DFT results

rev-vdW-DF2 gives NH2NH adsorbed on Mo(321) precovered with 1.2 C6H6 per nm² (1.67 nm² cell) a shortest bond from adsorbate N to surface Mo of 2.15 Å, a longest N-H bond length within the adsorbate of 1.03 Å and a N-N bond length within the adsorbate of 1.44 Å.